{"compound": "AgAuS2", "space_group": "C2/m", "system": "(010) surface, 7.2 Å film", "method": "HSE06 hybrid DFT", "WF [eV]": 4.63}
{"compound": "strontium iodide SrI₂", "space_group": "R3̄m", "method": "GW (G₀W₀@r²SCAN)", "calculated smallest valence-to-conduction band gap at the same k-point [eV]": 5.968}
{"compound": "magnesium lead tin selenide Mg₂PbSnSe₄", "space_group": "Pmm2", "system": "neutral V_{Se} (site 3 of 4), 32 atoms per supercell", "method": "HSE06 hybrid DFT", "calculated largest energy gap near the Fermi level [eV]": 0.457, "calculated HOMO-LUMO gap [eV]": 0.457}
{"compound": "zirconium tantalum tungsten carbide Zr₂Ta₂WC₅", "space_group": "Cm", "system": "neutral V_{Zr} (site 1 of 2), 30 atoms per supercell", "method": "optB88-vdW", "DOS near E_F (about ±0.4 eV) [states/eV per atom]": 0.245}